Calculated properties

Sr2NiTeO6 (P4/mcc, no. 124) was studied in SevenNet-0 (machine-learned potential) (remark: not the ground state), where its highest zone-center phonon frequency of the computed cell equals 687.8 1/cm and its ΔE relative to the I4/m configuration equals 89.28 meV/atom.